Simulation summary

r2SCAN meta-GGA predicts that Ga8Ni7 (#221) has a net magnetic moment μ of 0.00 μB/atom.
GGA-PBE gives BiO6SrTa (#149) a net magnetic moment μ of 0.00 μB/atom.
r2SCAN meta-GGA gives ZrZn (Pm-3m) a net magnetic moment μ of 0.00 μB/atom.
r2SCAN meta-GGA gives Pr5Fe2B6 (R-3m) (remark: 4f moments left out) a net magnetic moment μ of 0.00 μB/atom.
r2SCAN meta-GGA predicts that BaGeO9Si3 (#188) has a net magnetic moment μ of 0.00 μB/atom.
r²SCAN+rVV10 predicts that ThSi2 (I41/amd) has a net magnetic moment μ of 0.00 μB/atom.
r2SCAN meta-GGA predicts that PbRu2Th2 (#65) has a net magnetic moment μ of 0.00 μB/atom.
r2SCAN meta-GGA predicts that GeSnY (#63) has a net magnetic moment μ of 0.00 μB/atom.